Simulation summary

| compound | space group | expt. | functional | remark | formation energy [eV per atom] |
|---|---|---|---|---|---|
| cubic CdAg₅ | F-43m | - | hybrid DFT (HSE06) | - | 0.09 |
| triclinic Bi₄Al₃GaO₁₂ | P-1 | - | DFT (LDA) | - | -2.12 |
| rhombohedral Zn₅SeTe₄ | R3m | - | rev-vdW-DF2 | doubtful: it includes the strain energy of another functional's geometry | -0.46 |
| Co4MnFe3 | Im-3m | - | DFT (r2SCAN) | - | -0.25 |
| orthorhombic Hf₃Co₃Ni₃In₂Ga | Imm2 | - | DFT (LDA) | doubtful: it includes the strain energy of another functional's geometry | -0.43 |
| tetragonal Ta₃RuCd₂ | P4/mmm | - | hybrid DFT (HSE06) | doubtful: it includes the strain energy of another functional's geometry | 0.09 |
| triclinic Mg₅HgS₂Se₂Te₂ | P1 | - | PET-OMAD-S (machine-learned potential) | - | -0.96 |
| trigonal LaAuSb | P3m1 | - | DFT (PBEsol) | - | -0.94 |
| trigonal InGeAlTe₃ | P3m1 | - | DFT (r2SCAN) | - | -0.23 |
| Au5Sn | R32 | formation enthalpy = -34.8 kJ/mol (ζ′, hcp) | DFT (LDA) | - | -0.06 |
| RhCuGa2 | I-4m2 | - | DFT (PBEsol) | - | -0.41 |
| rhombohedral Sr₂AuO₂Cl | R-3m | - | DFT (PBEsol) | - | -2.14 |
| rhombohedral Ag₅H₄F | R-3m | - | hybrid DFT (HSE06) | doubtful: it includes the strain energy of another functional's geometry | 0.01 |
| orthorhombic Sb₂O₂S | Pnnm | - | MACE-MPA-0 (machine-learned potential) | - | -1.02 |
| tetragonal Mo₅Ru | P4/mmm | - | LDA+SOC | doubtful: it includes the strain energy of another functional's geometry | 0.13 |
| IrPtCu2Al4 | Cmm2 | - | PET-OMat-S (machine-learned potential) | - | -0.64 |